First-principles data

crystal  space group  measured  method  theoretical band gap [eV]
rhombohedral LiYSc4S8  R3m, no. 160  -  HSE06  2.8
Ni5Zn  C2/m  -  r2SCAN  0.0
tetragonal Sc3MnRu2  P4/mmm, no. 123  -  r2SCAN  0.0
rhombohedral KPuBr6  R-3, no. 148  -  r2SCAN+rVV10  0.8
Ba3CaRe2N6  P-3m1  -  HSE06  2.5
monoclinic Ba2PtSn  P21/m, no. 11  -  HSE06  0.0
orthorhombic RbTaB2O6  Pmn21, no. 31  -  r2SCAN  4.1
trigonal Cs3CuCd2Cl9  P-3m1, no. 164  -  HSE06  1.1
NASICON-type LTP  -  -  r2SCAN  3.0
trigonal KSrRhCl6  P-31c, no. 163  -  HSE06  3.7
tetragonal Hf4SnSi  P4/mcc, no. 124  -  r2SCAN  0.0
monoclinic Tl2MnNp2S6  C2/m, no. 12  -  HSE06  2.0
C26H28CoN4O12  P-1  -  HSE06  3.6
monoclinic KCoInCl6  C2, no. 5  -  HSE06  4.4
La3BiO7  Cmcm  -  HSE06  2.8
monoclinic Na3Np2TcN6  C2/m, no. 12  -  r2SCAN  0.1
hexagonal aluminium orthophosphate  P6222, no. 180  AlPO4 (phase not stated): optical gap = 8.1 eV  HSE06  7.4
tetragonal MgRuSi  P4/nmm, no. 129  -  HSE06  0.0
tetragonal K3UF7  I41/a, no. 88  -  HSE06  3.8
monoclinic RbK2GdF6  C2/m, no. 12  -  HSE06  7.8
C22H18CoN2O10  P-1  -  HSE06  3.0
rhombohedral ZrSnO3  R-3, no. 148  -  HSE06  2.9
monoclinic SrCrO(AsO4)  C2/c, no. 15  -  HSE06  3.2
LiLuOSe  P4/nmm  -  HSE06  3.4